Calculated properties

Sr₂Cu₇AgAs₄ (space group Cc), large pair separation
functional: LDA
remark: doubtful: it includes the strain energy of another functional's geometry
binding energy E_b of the defect pair (negative for attraction): 0.038 eV

Ta₄GeS₇ (space group R3m), middle impurity pair
functional: HSE06
remark: doubtful: it includes the strain energy of another functional's geometry
binding energy E_b of the defect pair (negative for attraction): 0.237 eV

Li₅C₉PO₁₀ (space group Cm), middle impurity pair
functional: SevenNet-0 (machine-learned potential)
binding energy E_b of the defect pair (negative for attraction): 0.337 eV

Mg4Pd9AuP4 (space group Cm), close pair
functional: PBEsol
remark: doubtful
binding energy E_b of the defect pair (negative for attraction): 0.753 eV